Computed values

The reaction O-SiH2(NHtBu)* + OH → O-SiH(NHtBu)(OH)* + H (ligand's substitution by a radical; following O-H* + SiH2(NHtBu)2 → O-SiH2(NHtBu)* + tBuNH2; the grafted Si is bonded to one O of the surface) on α-cristobalite SiO2(101) with 4.9 single silanols per nm² (1.63 nm² cell) was studied in r²SCAN+rVV10 (remark: other bonds change too), where its ZPE correction to the reaction energy, separated reactants → separated products equals 0.00 eV.
Within DFT-r2SCAN, Re on Hf's site in HfZrO4 (Cmmm) is found to have a nearest-neighbour distance d_NN of Re (neighbour: O), charge 0 of 2.05 Å, an off-centre displacement of the Re atom at charge 0 of 0.00 Å, a nearest-neighbour distance d_NN of Re (neighbour: O), charge -1 of 2.06 Å, an off-centre displacement of the Re atom at charge -1 of 0.00 Å, a nearest-neighbour distance d_NN of Re (neighbour: O), charge -2 of 2.05 Å and an off-centre displacement of the Re atom at charge -2 of 0.17 Å.
Within transition-state theory with Eckart tunneling on r²SCAN-D4//ωB97X-D3(BJ), gas-phase silyl group transfer between InF₃ and SiHCl₃ producing In(SiCl₃)F₂ and HF (remark: not checked against measurements) is found to have a log10 of the bimolecular rate constant in cm³/(molecule·s) at 100 °C (high-pressure limit) of -24.2, a log10 of the bimolecular rate constant in cm³/(molecule·s) at 200 °C (high-pressure limit) of -22.1, a log10 of the bimolecular rate constant in cm³/(molecule·s) at 300 °C (high-pressure limit) of -20.7 and a log10 of the bimolecular rate constant in cm³/(molecule·s) at 400 °C (high-pressure limit) of -19.7.
Within transition-state theory on ωB97M-V//r²SCAN+rVV10 with a CCSD(T) cluster correction, the reaction F* + H* → HF(g) (recombinative desorption) at the two atoms of one dimer (C-F and C-H) on otherwise H-covered diamond(001)-2×1 (1.01 nm² cell) (remark: r2SCAN+rVV10 missed its lab check on barriers) is found to have a log10 of the rate constant in s⁻¹ at 700 °C of -3.7, a log10 of the rate constant in s⁻¹ at 900 °C of -0.5 and a log10 of the rate constant in s⁻¹ at 1100 °C of 1.8.
A Zn atom (bonded to 5 O at 2.02 to 2.31 Å) in amorphous mixed oxide of indium, gallium and zinc in the atomic proportions 1:1:2 (defect-free, quenched sample 8) was studied in r²SCAN with semicore states (remark: such values missed their lab check; a learned potential made the glass), where its ⁶⁷Zn quadrupole coupling C_Q (eQV_zz/h) equals 23.5 MHz.
Within DFT-HSE06, HfO₂/GaAs(110) with As_Ga near the interface (7.1 Å into the GaAs from interface 2, the lower (110) face of GaAs against HfO2, at a site bonded to 4 As) (remark: one site in one model) is found to have a M_tot (spin) for charge state 0 of 0.00 Bohr magnetons, a shortest bond length of the As atom, to As, charge state 0 of 2.565 Å and a partial charge of the arsenic atom from intrinsic atomic orbitals, charge state 0 of 0.17 e.
MoPt2-type Pt₂W was studied in RPBE (remark: not checked against measurements), where its Fermi surface area (both spin channels included) equals 33.5 Å⁻², its v_F (Fermi-surface average) equals 6.13 ×10⁵ m/s and its electronic density of states at the Fermi energy, N(E_F) equals 0.611 states/(eV atom).
Ge-site Cr in rutile GeO₂ (P4₂/mnm, #136) (net spin 2 μB at charge 0 and 3 μB at charge -1) was studied in DD-r²SCAN (remark: such values missed their lab check), where its emission FWHM at 0 K for electron capture in charge state 0 equals 0.66 eV and its emission linewidth at 0 K for hole capture by the -1 charge state equals 0.63 eV.
Lu on Hf's site next to Sn on Hf's site in monoclinic HfO2 (P21/c) (charge +1, spin 1, about C1 symmetry, nucleus: O with 3 Hf at 2.03 to 2.16 Å, 2.79 Å from the atom with the most spin) was studied in r²SCAN on HSE06 geometries (remark: in a test radical the isotropic part was over 25% off the all-electron value), where its isotropic hyperfine interaction with the oxygen-17 nucleus equals -5.07 MHz and its anisotropic ¹⁷O hyperfine coupling constant b (A∥ = a + 2b) equals -5.45 MHz.
Within DD-r²SCAN, Sn-site Cu in rutile SnO₂ (net spin 3 μB at charge 0 and 2 μB at charge -1) (remark: the spin is unsure) is found to have a mass-weighted displacement ΔQ between charge states 0 and -1 of 2.80 amu^½ Å and a largest shift in atomic position between the relaxed 0 and -1 charge states of 0.15 Å.
an extra Mo atom in amorphous ZrO2 (Fermi level at mid-gap) was studied in DD-PBE0 on r²SCAN geometries (remark: not checked against measurements; a learned potential made the glass), where its thermodynamically stable charge state equals 4 e.
C on Ga's site with added H near the interface of Si3N4 on the polar faces of GaN (3.7 Å into the GaN from interface 1, the Ga face, (0001), of GaN against Si3N4) was studied in DFT-r2SCAN (remark: one site in one model; the passivant doesn't stay bonded at the defect; this method missed its lab check), where its N-H bond length, charge state +2 equals 1.020 Å, its harmonic wavenumber of the N-H stretching vibration for charge state +2 equals 3443 1/cm, its anharmonically corrected N-H stretching frequency, q = +2 equals 3294 1/cm, its harmonic vibrational frequency of the N-D stretch, charge +2 equals 2516 1/cm and its anharmonic N–D stretching-mode wavenumber (q = +2) equals 2436 1/cm.
Within r²SCAN+rVV10, the reaction Ga(CH3)2* + H* → GaCH3* + CH4(g) (elimination from an adsorbed fragment; the group's CH3 leaves with the other site's H, and its Ga atom bonds to that site) at neighbouring atoms of two dimers in one row (Si-Ga(CH3)2 and Si-H) on otherwise passivated Si(001)-(2×1):H surface (2.36 nm² cell) (remark: not checked against measurements) is found to have an energy barrier of 1.82 eV and an E_a,rev (from adsorbed products) of 1.57 eV.
Ga-site Ta in cubic GaP (in its lowest form at each charge) was studied in DFT-HSE06 (remark: the spin is unsure; not checked against measurements), where its (0/-1) charge transition level above the VBM at -1.5% hydrostatic volume change equals 2.176 eV, its (0/-1) charge transition level above the VBM at +1.5% hydrostatic volume change equals 2.195 eV, its E_v-referenced 0/-1 charge-state transition energy at -2% biaxial strain in the (001) plane, most favourable orientation equals 2.023 eV, its (0/-1) charge transition level above the VBM at -1% strain under uniaxial stress along [110], most favorable defect orientation equals 2.107 eV and its (0/-1) charge transition level above the VBM at +1% strain under uniaxial stress along [110], most favorable defect orientation equals 2.139 eV.
A Si atom (bonded to 3 Cl and Si) of intact adsorbed Si2Cl6 on surface-hydroxylated m-ZrO₂(-111) (4.5 OH_br/nm²) (coverage 0.75 per nm²) was studied in PBEsol ΔSCF on r²SCAN+rVV10 geometries (remark: not checked against measurements; partly dissociated, with a bond stretched by over 18%; a bond of the surface opens), where its ΔE_B(Si 2p3/2) relative to Si coordinated by 3 Cl and one Si in Si₂Cl₆ gas equals -2.46 eV.
Within DFT-r2SCAN, a substrate-free layer, 1.94 nm thick, parallel to the (001) plane of tetragonal ZrAl₃ (I4/mmm, #139) (D023 structure, 13 atomic layers, both faces Al-terminated and cut 2.14 Å above the next Al/Zr layer, 300 K, current along [110]) (remark: not checked against measurements) is found to have a ballistic conductance divided by width (G_b/W) of 12.8 G₀/nm, a ballistic Landauer conductance per cross-sectional area G/A of 0.513 ×10¹⁵ S/m², a ballistic G/A as a fraction of the bulk value of 1.19 and a conductivity relative to bulk at the same constant relaxation time of 1.03.